First-principles data

Within N12-SX, Ba$_{2}$MnS$_{6}$U (space group Fm$\bar{3}$m) is found to have a net moment of 0.50 μB per atom.